ordered Sn$_{0.5}$Si$_{0.5}$PbO$_{4}$ (space group Immm, no. 71)
functional: DFT-HSE06
ρ$_{calc}$: 8.115 g/cm³
mean distance to the closest neighbouring atom: 1.913 Å
lattice parameter a: 6.255 Å
lattice constant b: 6.704 Å
lattice parameter c: 6.726 Å
average of the 6 shortest interatomic distances from the Pb site: 2.136 Å

Ta$_{5}$In$_{3}$ (space group Cmmm, no. 65)
functional: PET-OMat-S (machine-learned potential)
lowest optical phonon frequency at Γ (imaginary shown as negative): 83.61 cm^-1